Simulation summary

formula & case & method & remark & min E$_{seg}$ vs. substitutional solute in bulk Rh (E$_{seg}$ < 0: segregation favored) [eV] \\
\hline
F at the Rh Σ11 (113) symmetric tilt GB with [1-10] tilt axis (fcc) & Γ = 1/0.84 atoms/nm² & r²SCAN & this method missed its lab check & -0.81 \\